Zr (space group P6₃/mmc), dissolved Ru by RPBE on r2SCAN geometries (remark: the same calculation in r2SCAN missed its lab check on differences between solutes) -> equilibrium vacancy-mechanism diffusion activation energy Q, measured from its lowest-energy site 2.62 eV
Zn-Hf co-doped wurtzite AlN with 8.33% Zn and 8.33% Hf on the cation sites, (0001) film, -3% epitaxial strain, one Al₄₀Zn₄Hf₄N₄₈ SQS supercell by r2SCAN+rVV10 -> crystal density 4.534 g/cm³, effective IR-active phonon frequency for E ⊥ c 672 cm⁻¹, effective polar phonon frequency along c 579 cm⁻¹
the gas-phase dissociation HfEtCl2 → HfCl2 + C2H5 by PBE0-D3(BJ)//ωB97X-D3(BJ) (remark: not checked against measurements) -> bond cleavage energy at 0 K 2.94 eV
In-Ga-Zn oxide (amorphous, 5:1:3 metal atomic ratio), O atom (bonded to 1 In, 1 Ga and 1 Zn at 1.87 to 2.18 Å), no defects, quench #2 by LAK on r2SCAN geometries (remark: such values missed their lab check; a learned potential made the glass) -> ¹⁷O quadrupolar coupling constant C_Q 3.42 MHz
unsupported (011) nanosheet comprising 8 cationic layers of orthorhombic Pca21-ZrO₂, P ∥ c, 1 HCl(ads) per face, 38 Å² cell by r2SCAN+rVV10 (remark: not checked against measurements; it may have no barrier to the lower form; only metastable) -> layer-resolved ECoN, cation layer 7 from the positive (P+) polar surface 6.3, layer-resolved ECoN, cation layer 8 from the positive (P+) polar surface 5.8
amorphous InGaZnO4, O atom (bonded to 3 In and 1 Zn; 2.93 Å from the defect) at interstitial H (charge -1; as a hydroxyl; nearest metals Zn at 2.6 Å, Ga at 2.7 Å, In at 2.7 Å, Zn at 2.8 Å and Ga at 2.8 Å) by r2SCAN (remark: such values missed their lab check; a learned potential made the glass; metals trap two of the electrons, and in HSE06 such forms are almost never as stable as charge +1) -> ¹⁷O quadrupolar coupling constant C_Q 1.57 MHz, quadrupolar asymmetry 0.66
gaseous C2F⁺, triplet, cation of: fluoroethynyl radical by ωB97X-D3(BJ) -> zero-point energy EZP 0.193 eV
wurtzite AlN with Zn on 33.3% of the cation sites and Ta on 16.7% of the cation sites, stress-free, one quasi-random Al24Zn16Ta8N48 cell, uniform polarization reversal through the layered hexagonal structure by r2SCAN+rVV10 -> volume per cation at the transition state 21.75 Å3, c/a (TS) 1.303, calculated band gap Eg (at the transition state) 1.5 eV
quartz (SiO₂) (space group P3₂21), oxygen-site nitrogen (N_O), charge +1, spin 1, about C1 symmetry, nucleus: Si with 3 O at 1.58 to 1.59 Å and 1 N at 1.80 Å, 1.8 Å from the atom with the most spin by r2SCAN on HSE06 geometries (remark: HSE06, which gave the structure, may spread the hole too far; the isotropic part lacks core polarization) -> isotropic hyperfine interaction with the ²⁹Si nucleus 25.9 MHz, anisotropic part b of the silicon-29 hyperfine interaction (where A∥ = a + 2b) -0.57 MHz
hydroxylated rutile SnO₂(110) with 4.7 on-top OH and 4.7 bridging OH per square nanometre, reaction O-H* + InEt3 → O-InEt2* + C2H6 (first ligand exchange), 1.29 nm² supercell by r2SCAN+rVV10 (remark: other bonds change too; sensitive to the slab's thickness) -> In-O bond length of the newly formed bond in the product 2.19 angstrom
gallium zinc oxide (amorphous, 2 Ga per 1 Zn), O atom (neighbours Ga at 1.86 Å (which has 3 O), Ga at 1.88 Å (4 O), Ga at 1.89 Å (4 O); 5.42 Å from the defect) at an O vacancy holding one H (charge 0; as H on metal; the missing O was bonded to 2 Ga and 1 Zn; nearest metals Ga at 1.9 Å, Ga at 2.0 Å, Zn at 2.1 Å, Ga at 2.6 Å and Zn at 3.1 Å) by r2SCAN (remark: a learned potential made the glass; this form is never the stable one in HSE06) -> l = 0 component of the spin population in the atom's PAW augmentation sphere 0.007 electrons, p component of the local spin magnetization in the PAW sphere 0.042 electrons
oxygen vacancy near the a-Al₂O₃/a-InGaZn₄O₇ interface, 0.2 Å into the amorphous Al2O3 from interface 1, total charge 0, reaction: the O vacancy + H2 → 2 H on its cations by RPBE (remark: one path at one site in one model; not checked against measurements) -> energy barrier from the initial state to the transition state 0.87 eV, reverse reaction barrier 1.12 eV, ΔE_rxn -0.25 eV
inverse spinel SnZn₂O₄ (space group P4₁22), zinc-site silicon (Si_Zn), at the 4c position, 4 × O at ⟨d⟩ = 1.99 Å by r2SCAN -> Bader charge of the Si atom in charge state +2 3.30 e
Al₃YN₄ (space group Cm), yttrium-site zirconium (Zr_Y), chemically ordered alloy, growth conditions giving the lowest formation energy, Δμ(Zr) = -3.08 eV, Δμ(Y) = -2.89 eV with respect to elemental Zr and Y by r2SCAN with HSE06 band edges (remark: the host itself is unstable; the chemical potentials are unsure; not checked against measurements) -> defect formation energy at the valence band maximum (q = +1) -3.01 eV, defect formation energy at the valence band maximum (q = -1) 4.99 eV, formation energy with the Fermi level at midgap -1.16 eV
reaction MeCpH* → (MeCp)* + H* on Sc/Si-terminated ScSi(010) (axes c < a < b), MeCpH: 1-methylcyclopentadiene by r2SCAN+rVV10//rev-vdW-DF2 (remark: the same calculation in rev-vdW-DF2 missed its lab check) -> activation barrier relative to the adsorbed reactant 0.25 eV, saddle-point energy with respect to the gaseous reactant -1.32 eV
NaTaO₃ with the perovskite structure, film orientation (001), biaxial strain -2%, space group Pnma (No. 62) by DD-PBE0 on r2SCAN+rVV10 geometries (remark: not checked against measurements) -> calculated band gap Eg 4.5 eV